Calculated properties

Within r²SCAN, MgZr₃N₄ in I4/mmm, No. 139 is found to have a frequency of the highest phonon mode of 590 cm-1, an arithmetic mean of the phonon frequencies of 356 cm-1, an equivalent Debye temperature for the first phonon frequency moment of 683 K, a maximum phonon gap of 8 cm-1, a zero-point energy correction of 66.2 meV atom⁻¹ and a specific heat c_v at 298 K of 0.435 kJ/(kg K).